DFT results

crystal	system	theory	remark	result
a 4-atom Ti cluster on monolayer WSe2	lowest heaped or upright form	r2SCAN+rVV10	-	smallest Ti-Ti separation within the cluster 2.57 Å; nearest-neighbour distance to surface Se 2.41 Å; total Bader charge of the cluster 2.21 e; net Hirshfeld spin moment of the cluster 2.2 Bohr magnetons; E_adh (vs. isolated cluster at its as-adsorbed geometry, positive if bound) 4.45 eV
a 3-atom Ti cluster on α-cristobalite SiO2(101) with 4.9 single silanols per nm²	lowest heaped or upright form	r2SCAN+rVV10	may include a change of the surface itself	smallest Ti-Ti separation within the cluster 2.40 Å; nearest-neighbour distance to surface O 2.16 Å; total Bader charge of the cluster 1.17 e; net Hirshfeld spin moment of the cluster 4.0 Bohr magnetons; E_adh (vs. isolated cluster at its as-adsorbed geometry, positive if bound) 2.40 eV
6-atom Ti cluster on bare TiN(111), ending in Ti	most stable three-dimensional or standing geometry	DFT-PBEsol	the slab's magnetism may be an artefact	smallest Ti-Ti separation within the cluster 2.21 Å; nearest-neighbour distance to surface Ti 2.58 Å; total Bader charge of the cluster -0.64 e; net Hirshfeld spin moment of the cluster 1.2 Bohr magnetons; E_adh (vs. isolated cluster at its as-adsorbed geometry, positive if bound) 14.99 eV
cluster of 4 Ti atoms on W(110)	most favorable lying-down configuration	r2SCAN+rVV10	-	smallest Ti-Ti separation within the cluster 2.83 Å; nearest-neighbour distance to surface W 2.58 Å; total Bader charge of the cluster 2.70 e; net Hirshfeld spin moment of the cluster 0.0 Bohr magnetons; E_adh (vs. isolated cluster at its as-adsorbed geometry, positive if bound) 16.00 eV
Ti_4 cluster on the clean TaC(100) surface	most stable three-dimensional or standing geometry	r2SCAN+rVV10	-	smallest Ti-Ti separation within the cluster 2.68 Å; nearest-neighbour distance to surface C 2.02 Å; total Bader charge of the cluster 1.81 e; net Hirshfeld spin moment of the cluster 4.9 Bohr magnetons; E_adh (vs. isolated cluster at its as-adsorbed geometry, positive if bound) 9.08 eV
a 2-atom Ti cluster on Si(111), with one CH3 on each top Si atom	lowest heaped or upright form	r2SCAN+rVV10	-	smallest Ti-Ti separation within the cluster 1.90 Å; nearest-neighbour distance to surface H 2.26 Å; total Bader charge of the cluster 0.25 e; net Hirshfeld spin moment of the cluster 1.8 Bohr magnetons; E_adh (vs. isolated cluster at its as-adsorbed geometry, positive if bound) 0.50 eV
Ti_4/β-Mo2N(001) (bare surface)	most favorable lying-down configuration	DFT-PBEsol	-	smallest Ti-Ti separation within the cluster 2.73 Å; nearest-neighbour distance to surface N 1.99 Å; total Bader charge of the cluster 2.48 e; net Hirshfeld spin moment of the cluster 0.0 Bohr magnetons; E_adh (vs. isolated cluster at its as-adsorbed geometry, positive if bound) 14.33 eV
Ti_3 cluster on the clean Ta-terminated θ-TaN(0001) surface	most favorable lying-down configuration	DFT-PBEsol	-	smallest Ti-Ti separation within the cluster 2.82 Å; nearest-neighbour distance to surface Ta 2.70 Å; net Hirshfeld spin moment of the cluster 0.0 Bohr magnetons; E_adh (vs. isolated cluster at its as-adsorbed geometry, positive if bound) 12.72 eV
cluster of 2 Ti atoms on Co(0001)	most favorable lying-down configuration	RPBE	-	smallest Ti-Ti separation within the cluster 3.24 Å; nearest-neighbour distance to surface Co 2.15 Å; total Bader charge of the cluster 1.76 e; net Hirshfeld spin moment of the cluster 2.0 Bohr magnetons; E_adh (vs. isolated cluster at its as-adsorbed geometry, positive if bound) 8.00 eV
a 6-atom Ti cluster on Ta(110)	lowest heaped or upright form	r2SCAN+rVV10	-	smallest Ti-Ti separation within the cluster 2.48 Å; nearest-neighbour distance to surface Ta 2.48 Å; total Bader charge of the cluster 2.24 e; net Hirshfeld spin moment of the cluster 2.0 Bohr magnetons; E_adh (vs. isolated cluster at its as-adsorbed geometry, positive if bound) 17.85 eV
Ti_3 cluster on monolayer MoS2	most favorable lying-down configuration	r2SCAN+rVV10	-	smallest Ti-Ti separation within the cluster 2.67 Å; nearest-neighbour distance to surface S 2.26 Å; total Bader charge of the cluster 2.85 e; net Hirshfeld spin moment of the cluster 0.0 Bohr magnetons; E_adh (vs. isolated cluster at its as-adsorbed geometry, positive if bound) 7.30 eV
Ti_2 cluster on the clean AlN(10-10) surface	most favorable lying-down configuration	r2SCAN+rVV10	-	smallest Ti-Ti separation within the cluster 2.97 Å; nearest-neighbour distance to surface N 2.03 Å; total Bader charge of the cluster 1.63 e; net Hirshfeld spin moment of the cluster 3.6 Bohr magnetons; E_adh (vs. isolated cluster at its as-adsorbed geometry, positive if bound) 5.88 eV
2-atom titanium cluster supported on the bare (10-10) surface of wurtzite ZnO	lowest-energy configuration found, surface reaction allowed	r2SCAN+rVV10	may include a change of the surface itself; it reacts with the surface, and a lower structure may well be missing	smallest Ti-Ti separation within the cluster 2.95 Å; nearest-neighbour distance to surface O 1.78 Å; total Bader charge of the cluster 4.16 e; net Hirshfeld spin moment of the cluster 0.9 Bohr magnetons; E_adh (vs. isolated cluster at its as-adsorbed geometry, positive if bound) 13.22 eV
cluster of 5 Ti atoms on Ru(0001)	most favorable lying-down configuration	r2SCAN+rVV10	the program warned about an electronic state	smallest Ti-Ti separation within the cluster 3.07 Å; nearest-neighbour distance to surface Ru 2.20 Å; total Bader charge of the cluster 4.79 e; net Hirshfeld spin moment of the cluster 0.9 Bohr magnetons; E_adh (vs. isolated cluster at its as-adsorbed geometry, positive if bound) 22.47 eV
clean α-Al2O3(0001) surface with an adsorbed Ti_3 cluster	most favorable lying-down configuration	r2SCAN+rVV10	-	smallest Ti-Ti separation within the cluster 2.61 Å; nearest-neighbour distance to surface O 2.08 Å; total Bader charge of the cluster 2.99 e; net Hirshfeld spin moment of the cluster 5.2 Bohr magnetons; E_adh (vs. isolated cluster at its as-adsorbed geometry, positive if bound) 9.16 eV
a 4-atom Ti cluster on graphene	lowest heaped or upright form	r2SCAN+rVV10	-	smallest Ti-Ti separation within the cluster 2.55 Å; nearest-neighbour distance to surface C 2.29 Å; total Bader charge of the cluster 2.13 e; net Hirshfeld spin moment of the cluster 4.4 Bohr magnetons; E_adh (vs. isolated cluster at its as-adsorbed geometry, positive if bound) 4.39 eV